formula & symmetry & system & theory & remark & result \\
\hline
PtAg5 & P-6m2, No. 187 & - & EAM (force field) & - & elastic constant C44 26.13 GPa; Poisson's ratio (Hill average) 0.359; longitudinal speed of sound in a polycrystal 3.743 km/s; transverse speed of sound in a polycrystal 1.756 km/s; elastic Debye temperature 231.1 K \\
L12 trinickel aluminide & - & +1.6% equibiaxial strain in (001), other strain components zero & PBEsol & without LO-TO splitting & highest zone-center phonon frequency 324 cm-1 \\
Ti5Ru & Cmmm, No. 65 & - & HISS & - & volume 16.1 Å³/atom \\
HfTi5N6 & P4/mmm, No. 123 & - & LDA & - & density of states within about 0.4 eV of the Fermi level 0.396 states/eV per atom \\
AgCd2GaTe4 & Pmn2_1, No. 31 & - & MACE-MPA-0 (machine-learned potential) & - & bulk modulus 34 GPa \\
Cs2TeN2 & R-3m, No. 166 & - & LDA & without LO-TO splitting & highest zone-center phonon frequency 2278 cm-1 \\
Pb3Zn2HgTe6 & C2/m & - & PBEsol & - & density 8.349 g/cm³; mean distance to the nearest neighbour 2.928 Å; lattice constant a 18.86 Å; lattice constant b 4.303 Å; lattice constant c 8.670 Å; β of the conventional cell 103.6 ° \\
Li2Ga2Se3Te & C2, No. 5 & - & HSE06 & - & density 4.312 g/cm³; mean distance to the nearest neighbour 2.477 Å; lattice constant a 12.52 Å; lattice constant b 5.935 Å; lattice constant c 6.055 Å; β of the conventional cell 117.5 ° \\